{"compound": "GaGeSe", "space_group": "R-3m", "system": "scheme: MBD-FI, parts: layers", "method": "HSE06 without dispersion (on r2SCAN+D4's structures)", "HSE06 exfoliation energy without dispersion correction [meV/Å²]": -1.0}
{"compound": "Mg2PbSnP4", "space_group": "I-4", "method": "DFT-r2SCAN", "enthalpy of formation [eV atom⁻¹]": -0.32}
{"compound": "In2SnS", "space_group": "I-42d", "system": "interstitial Li", "method": "the study of a defect (r2SCAN+rVV10, against HSE06's band edges)", "defect formation energy at mid-gap under the most favorable growth conditions [eV]": 0.42, "formation energy of the interstitial with the Fermi level at midgap, referenced to the pure element [eV]": -1.15}
{"compound": "Ho2C2Se", "space_group": "C2/c", "method": "DFT-HSE06", "remark": "4f levels left out", "computed VBM–CBM gap [eV]": 0.00}
{"compound": "Sn8Ge15VO48", "space_group": "P1", "method": "DFT-r2SCAN", "computed VBM–CBM gap [eV]": 0.40}
{"compound": "hafnium zirconium gallium antimonide Hf4Zr6Ga3Sb3", "space_group": "P-62m", "method": "DFT-r2SCAN", "enthalpy of formation [eV atom⁻¹]": -0.67}
{"compound": "Cu16Zn7MnSn8Se24S8", "space_group": "P1", "method": "DFT-r2SCAN", "V/N [A^3/atom]": 22.3}
{"compound": "Sb3AsS6", "space_group": "Pmc21", "method": "r2SCAN+rVV10", "V/N [A^3/atom]": 24.0}
{"compound": "gallium monosulfide", "space_group": "Pnnm", "method": "DFT-r2SCAN", "bulk modulus B [GPa]": 38, "experiment": "GaS (P63/mmc): bulk modulus 37 GPa"}
{"compound": "zirconium copper silicide ZrCu2Si2", "space_group": "I4/mmm", "system": "(001)-oriented surface, slab: large", "method": "DFT-r2SCAN", "ΔE_CH3* (r2SCAN) [eV]": -0.42}
{"compound": "Cs2AgSbCl6 double perovskite", "space_group": "Fm-3m", "method": "r2SCAN+rVV10", "enthalpy of formation [eV atom⁻¹]": -1.59}
{"compound": "Ni3TeSe", "space_group": "P21/m", "method": "r2SCAN+rVV10", "bulk modulus B [GPa]": 95}